Task: estimate the CCSD(T)//ωB97X-D3(BJ) result for the gas-phase dissociative ionization e⁻ + BMeI → BMe⁺ + I + 2 e⁻ (remark: not checked against measurements).
Answer: thermochemical onset at 0 K 11.17 eV

Q: What does a collision-limit estimate on ωB97M-V//PBE0-D3(BJ) give for the gas-phase reaction InCl2(OSiMe3) → InCl2 + OSiMe3 (remark: not checked against measurements)?
A: The upper limit of log10 k∞ (k∞ in s⁻¹) at 200 °C is -20.1, the upper limit of log10 k∞ (k∞ in s⁻¹) at 300 °C is -13.2 and the upper limit of log10 k∞ (k∞ in s⁻¹) at 400 °C is -8.2.

Q: What does r2SCAN meta-GGA give for slip on (110) with slip vector [001] in CoAl (Pm3̄m) (remark: not checked against measurements)?
A: The unstable stacking energy, atoms relaxed only perpendicular to the fault plane is 2238 mJ/m², the u_max/u_slip on the γ-line, with relaxation only perpendicular to the slip plane is 0.5 and the peak restoring shear stress from the GSFE curve, normal-only relaxation is 24.89 GPa.

Q: What does PBE0-D3(BJ)//ωB97X-D3(BJ) give for gaseous FeF (name: iron monofluoride) (remark: the quartet is spin-contaminated, so the true gap may differ much; a ground state's spin is unsure)?
A: The electronic energy gap (quartet minus sextet) is 0.34 eV.

Task: estimate the PBE0-D3(BJ)//ωB97X-D3(BJ) result for Cl atom elimination from HfCl₃(OCH₂CF₃) upon gas-phase electron capture to leave the HfCl₂(OCH₂CF₃)⁻ anion (remark: not checked against measurements).
Answer: thermochemical onset at 0 K 4.14 eV

Q: What does DFT (PBEsol) give for Al at a Σ = 5 (001) twist boundary in bcc Mo (A = 0.99 nm² per solute) (remark: only its sign in r2SCAN was checked against measurements)?
A: The Δ(2γ_int) per solute atom in the Rice-Wang model, solute at its most stable site on either fracture surface (negative = embrittling) is -0.99 eV.

Task: estimate the one-shot HSE06 on r²SCAN+rVV10 orbitals and geometries result for an unsupported ultrathin film of rutile-phase TiO₂ (P42/mnm) consisting of 10 cation planes parallel to (001) (pristine surfaces, 2D lattice optimized, areas of the initial as-cut cell) (remark: not checked against measurements).
Answer: surface energy γ (mean of both faces) 1.31 J/m²

Task: estimate the rev-vdW-DF2 result for the band of the Si-Si stretch of SiH3 bonded to Si (mixed with the motion of the slab's own bonds; 2 modes per cell) at the reacting site after the step Si2H6(g) → SiH3* + SiH3* (at the two atoms of one dimer (bare Si and bare Si)) on H/Si₀.₂₅Ge₀.₇₅(001)-(2×1) (covered except at the reacting site) (2.5 nm² supercell) (remark: the product may have lower forms).
Answer: mean length of the bonds involved in the stretch 2.344 Å

Task: estimate the r2SCAN meta-GGA result for vanadium (V, which isn't a vacancy) on Ga's site in zinc-blende GaAs (F-43m) (net spin 2 μB at charge 0 and 3 μB at charge -1) (remark: one charge would lose its carrier to a band; this method missed its lab check).
Answer: acceptor ionization energy (0/−1) 1.10 eV and acceptor level (0/−1) below Ec -0.14 eV

Q: What does RPBE//rev-vdW-DF2 give for the reaction Al(EtCp)* → Al* + (EtCp)* on Al/Ni-terminated NiAl(110) (remark: this method puts whole depositions too far uphill)?
A: The ΔE_rxn (species adsorbed separately) is 1.98 eV.

Q: What does r²SCAN+rVV10 give for a freestanding (101)-oriented tetragonal HfO₂ (P42/nmc) thin film with a thickness of 5 cation layers (Miller indices referred to a 3.6 × 3.6 × 5.2 Å cell, NH substituted for O, 2 per 45 Å² surface cell on each side) (remark: not checked against measurements; it may have no barrier to the lower form; only metastable)?
A: The interlayer separation Δz between cation planes 1 and 2 (plane 1 at the surface, two-face average) is 2.893 Å and the interlayer separation Δz between cation planes 2 and 3 (plane 1 at the surface, two-face average) is 2.926 Å.

Task: estimate the r²SCAN+rVV10 result for a C atom (bonded to H, 2 C and Mg, and to Rh of the surface) of intact adsorbed MgCp2 on clean Rh(111) surface (surface coverage 1.01 nm⁻²) (remark: partly dissociated, with a bond stretched by over 18%; at best metastable, as a reacted form is lower).
Answer: internuclear distance of the carbon-hydrogen bond 1.10 Å, d_C-C 1.44 Å, internuclear distance of the carbon-magnesium bond 2.48 Å, interatomic distance of the C-Rh bond (adsorbate to substrate) 2.36 Å and z coordinate relative to the highest non-hydrogen atom of the slab without adsorbate 2.5 Å